First-principles data

[r2SCAN] TaCu2Ge (P4/mmm, No. 123): bare plasma frequency ω_pl = 4.77 eV, Fermi-surface rms average of v_F = 6.06 ×10⁵ m/s, ρ_0λ product = 13.6 ×10⁻¹⁶ Ω m², smallest principal plasma frequency = 3.75 eV, maximum plasma frequency = 5.20 eV, ρ × λ (best axis) = 11.4 ×10⁻¹⁶ Ω m²
[r2SCAN] Sr5Cu4 (P63/mcm): bare plasma frequency ω_pl = 2.41 eV, Fermi-surface rms average of v_F = 3.03 ×10⁵ m/s, ρ_0λ product = 28.5 ×10⁻¹⁶ Ω m², smallest principal plasma frequency = 2.08 eV, maximum plasma frequency = 2.96 eV, ρ × λ (best axis) = 20.4 ×10⁻¹⁶ Ω m²
[r2SCAN] Mo3Sc2Ge4 (Pnma, No. 62): bare plasma frequency ω_pl = 1.33 eV, Fermi-surface rms average of v_F = 1.85 ×10⁵ m/s, ρ_0λ product = 55.5 ×10⁻¹⁶ Ω m², smallest principal plasma frequency = 0.93 eV, maximum plasma frequency = 1.66 eV, ρ × λ (best axis) = 38.0 ×10⁻¹⁶ Ω m²
[r2SCAN+rVV10] Ta5Se2 (I4/mmm, No. 139): bare plasma frequency ω_pl = 3.72 eV, Fermi-surface rms average of v_F = 4.09 ×10⁵ m/s, ρ_0λ product = 15.7 ×10⁻¹⁶ Ω m², smallest principal plasma frequency = 2.17 eV, maximum plasma frequency = 4.29 eV, ρ × λ (best axis) = 11.9 ×10⁻¹⁶ Ω m²
[r2SCAN] Zn5Ag6 (C2/m, No. 12): bare plasma frequency ω_pl = 6.95 eV, Fermi-surface rms average of v_F = 10.9 ×10⁵ m/s, ρ_0λ product = 11.6 ×10⁻¹⁶ Ω m², smallest principal plasma frequency = 5.87 eV, maximum plasma frequency = 7.45 eV, ρ × λ (best axis) = 10.3 ×10⁻¹⁶ Ω m²
[r2SCAN] PdNi3La2Si4 (P-4m2, No. 115): bare plasma frequency ω_pl = 4.28 eV, Fermi-surface rms average of v_F = 4.42 ×10⁵ m/s, ρ_0λ product = 12.4 ×10⁻¹⁶ Ω m², smallest principal plasma frequency = 2.91 eV, maximum plasma frequency = 4.82 eV, ρ × λ (best axis) = 9.93 ×10⁻¹⁶ Ω m²
[r2SCAN] GaIr5Hf2 (Pbam, No. 55): bare plasma frequency ω_pl = 2.41 eV, Fermi-surface rms average of v_F = 2.56 ×10⁵ m/s, ρ_0λ product = 26.8 ×10⁻¹⁶ Ω m², smallest principal plasma frequency = 2.18 eV, maximum plasma frequency = 2.57 eV, ρ × λ (best axis) = 22.1 ×10⁻¹⁶ Ω m²
[r2SCAN] ZnTi3N (Cmcm, No. 63): bare plasma frequency ω_pl = 3.22 eV, Fermi-surface rms average of v_F = 2.83 ×10⁵ m/s, ρ_0λ product = 14.3 ×10⁻¹⁶ Ω m², smallest principal plasma frequency = 1.67 eV, maximum plasma frequency = 4.49 eV, ρ × λ (best axis) = 7.98 ×10⁻¹⁶ Ω m²
[r2SCAN] NiCoTi4 (F-43m, No. 216): bare plasma frequency ω_pl = 1.22 eV, Fermi-surface rms average of v_F = 1.03 ×10⁵ m/s, ρ_0λ product = 38.4 ×10⁻¹⁶ Ω m², spin polarization of the current = -29 %
[r2SCAN] ScSi (Pnma): bare plasma frequency ω_pl = 3.71 eV, Fermi-surface rms average of v_F = 4.60 ×10⁵ m/s, ρ_0λ product = 16.8 ×10⁻¹⁶ Ω m², smallest principal plasma frequency = 2.31 eV, maximum plasma frequency = 5.33 eV, ρ × λ (best axis) = 8.29 ×10⁻¹⁶ Ω m²
[r2SCAN] EuNiIO6 (P312): bare plasma frequency ω_pl = 0.36 eV, Fermi-surface rms average of v_F = 0.55 ×10⁵ m/s, ρ_0λ product = 229 ×10⁻¹⁶ Ω m², smallest principal plasma frequency = 0.33 eV, maximum plasma frequency = 0.37 eV, ρ × λ (best axis) = 223 ×10⁻¹⁶ Ω m²
[r2SCAN] ordered Sc3GeTe0.5S1.5 (C2/m, No. 12): bare plasma frequency ω_pl = 3.28 eV, Fermi-surface rms average of v_F = 5.27 ×10⁵ m/s, ρ_0λ product = 25.2 ×10⁻¹⁶ Ω m², smallest principal plasma frequency = 2.58 eV, maximum plasma frequency = 3.59 eV, ρ × λ (best axis) = 20.1 ×10⁻¹⁶ Ω m²
[r2SCAN] NiTi10Sb5 (I422, No. 97): bare plasma frequency ω_pl = 1.95 eV, Fermi-surface rms average of v_F = 1.95 ×10⁵ m/s, ρ_0λ product = 27.8 ×10⁻¹⁶ Ω m², smallest principal plasma frequency = 1.36 eV, maximum plasma frequency = 2.77 eV, ρ × λ (best axis) = 15.4 ×10⁻¹⁶ Ω m²
[r2SCAN] Y6PtP2S3 (C2/m): bare plasma frequency ω_pl = 2.64 eV, Fermi-surface rms average of v_F = 3.54 ×10⁵ m/s, ρ_0λ product = 27.6 ×10⁻¹⁶ Ω m², smallest principal plasma frequency = 1.99 eV, maximum plasma frequency = 3.11 eV, ρ × λ (best axis) = 22.2 ×10⁻¹⁶ Ω m²
[r2SCAN] Ti2SbS (R3m, No. 160): bare plasma frequency ω_pl = 4.05 eV, Fermi-surface rms average of v_F = 4.12 ×10⁵ m/s, ρ_0λ product = 13.1 ×10⁻¹⁶ Ω m², smallest principal plasma frequency = 4.00 eV, maximum plasma frequency = 4.13 eV, ρ × λ (best axis) = 12.8 ×10⁻¹⁶ Ω m²
[r2SCAN] InZn4Au3Ca2 (P-4m2, No. 115): bare plasma frequency ω_pl = 5.64 eV, Fermi-surface rms average of v_F = 7.45 ×10⁵ m/s, ρ_0λ product = 12.4 ×10⁻¹⁶ Ω m², smallest principal plasma frequency = 3.77 eV, maximum plasma frequency = 6.37 eV, ρ × λ (best axis) = 9.85 ×10⁻¹⁶ Ω m²